- hydroxylated wurtzite ZnO(0001), with 5.6 bridging OH per nm², surface Zn atom (bonded to 3 O, and to N of the adsorbate; 1.1 Å below the adsorbate-free surface's top heavy atom) beside the adsorbed product of the step O-H* + Sn(iPr)(NMe2)3 → O-Sn(iPr)(NMe2)2* + HNMe2, coverage 0.92 per nm²: r²SCAN ΔSCF on r²SCAN+rVV10 geometries (remark: its lab check passed, but had no case like this; the slab has an unscreened polarization field; the slab's own field lowers the top's lines by roughly 0.2 eV against the substrate's; its calibration, in a metal, may not carry over; the product may have lower forms) Zn 2p3/2 core-level binding energy (CLBE, from the surface's pre-adsorption vacuum level, aligned to one measured peak) 1024.16 eV